We ran r2SCAN on orthorhombic CaPtSi (space group Pnma) and found that its formation energy is -1.01 eV/atom. When hexagonal Y3Zr2Sn3Si (space group P63/mcm) is calculated with r2SCAN, the formation energy is -0.77 eV/atom. We ran r2SCAN+U on trigonal Li2CrO2F (space group P-3m1) and found that its formation energy is -2.66 eV/atom. We ran r2SCAN on ScFeAl5 (space group P4/mmm) and found that its formation energy is -0.37 eV/atom.